First-principles data

With DFT-PBEsol, we obtain for a film with its surfaces parallel to the (100) planes of NiHfAs$_2$ (~10 Å thick, indexed on the ordered crystal's axes, outermost As replaced by Bi) a near-Fermi-level density of states (DOS, window half-width ≈ 0.2 eV) of 0.657 states/eV per atom.

Calculations on the Co$_3$Pt(100) surface in I4/mmm (3.6 Å thick) with DFT-PBEsol yield a near-Fermi-level density of states (DOS, window half-width ≈ 0.2 eV) of 1.194 states/eV per atom, a spin polarisation in the vicinity of the Fermi level of -70.10 % and a maximum spin magnetic moment on a single atom of 1.935 μ_B.